With r2SCAN+rVV10, we obtain for a surface O atom (bonded to 3 Al, and to Ta of the adsorbate; level with the adsorbate-free surface's top heavy atom; one of 3 alike) beside intact adsorbed TaF5 on bare α-Al2O3(0001) (coverage 0.73 per nm²) a d_min(O–Al) of 1.81 angstrom, a maximum O–Al bond length of 2.05 angstrom and an O–Ta bond length to the adsorbate of 2.22 angstrom.